DD-r²SCAN gives a hafnium atom occupying a gallium lattice site adjacent to an oxygen vacancy in monoclinic gallium oxide (Ga site with 6 O at avg. 2.00 Å and O site with 4 Ga at avg. 2.01 Å, spin moment 1 μB for charge +2 and 0 μB for charge +1, metastable state at charges +2 and +1) (remark: one charge is never the lowest (negative U); the pair isn't bound at some charges; such barriers missed their lab check, and real ones can be far lower) an electron capture barrier from Marcus theory (initial charge state +2) of 0.26 eV.
r2SCAN predicts that rhodium in an interstitial position in zinc-blende gallium arsenide (space group F4̄3m) (M_tot = 1 μ_B at q = 0, M_tot = 0 μ_B at q = -1) (remark: other motions may carry the capture; one vibration describes it poorly; such barriers missed their lab check, and real ones can be far lower) has a Marcus barrier height for hole trapping at the defect with charge -1 of 0.10 eV.
DD-r²SCAN gives Sn on Hf's site next to Ta on Hf's site in monoclinic HfO2 (space group P21/c) (net spin 0 μB at charge +1 and 1 μB at charge 0, in a metastable form at charge 0) (remark: one charge is never the lowest (negative U); such barriers missed their lab check, and real ones can be far lower) an electron capture barrier from Marcus theory (initial charge state +1) of 0.11 eV.
HISS predicts that a substitutional cadmium atom in diamond cubic silicon (space group Fd3̄m) (M_tot = 2 μ_B at q = 0, M_tot = 1 μ_B at q = -1) (remark: the spin is unsure; such barriers missed their lab check, and real ones can be far lower) has an electron capture barrier from Marcus theory (initial charge state 0) of 0.64 eV and a Marcus barrier height for hole trapping at the defect with charge -1 of 0.34 eV.
r2SCAN gives a manganese atom occupying an indium lattice site in cubic indium oxide (In site type: 6 × O at mean 2.18 Å, spin polarization 3 μB at q = +1 and 4 μB at q = 0, metastable minimum used for q = 0) (remark: one charge would lose its carrier to a band; the host also self-traps holes; from an extrapolated curve; such barriers missed their lab check, and real ones can be far lower) a Marcus barrier height for hole trapping at the defect with charge 0 of 0.13 eV.
r2SCAN predicts that a phosphorus atom occupying a silicon lattice site adjacent to hydrogen in an interstitial position in 4H-silicon carbide (space group P6₃mc) (hexagonal Si site, spin moment 1 μB in charge state +1 and 0 μB in charge state 0, metastable in charge state +1) (remark: one charge is never the lowest (negative U); from an extrapolated curve; such barriers missed their lab check, and real ones can be far lower) has an electron capture barrier from Marcus theory (initial charge state +1) of 0.95 eV and a Marcus barrier height for hole trapping at the defect with charge 0 of 0.06 eV.
r2SCAN gives C on O's site next to interstitial K in alpha-quartz SiO2 (space group P3221) (net spin 2 μB at charge +1 and 1 μB at charge 0, in a metastable form at charge 0) (remark: the carrier changes its orbital on the way; such barriers missed their lab check, and real ones can be far lower) an electron capture barrier from Marcus theory (initial charge state +1) of 0.96 eV, a classical hole-capture energy barrier from the crossing of the configuration-coordinate curves, initial charge 0 of 0.95 eV and a Marcus barrier height for hole trapping at the defect with charge 0 of 0.86 eV.
HSE06 gives Y on C's site in C (space group Fd-3m) (net spin 1 μB at charge 0 and 0 μB at charge -1) (remark: the carrier changes its orbital on the way; such barriers missed their lab check, and real ones can be far lower) a Marcus barrier height for hole trapping at the defect with charge -1 of 2.17 eV.
DD-r²SCAN gives a tungsten atom occupying a hafnium lattice site adjacent to hydrogen in an interstitial position in HZO (space group Pc) (net spin moment: 2 μB for charge -1, 1 μB for charge -2, metastable defect configuration for charge -1) (remark: such barriers missed their lab check, and real ones can be far lower) an electron capture barrier from Marcus theory (initial charge state -1) of 0.00 eV.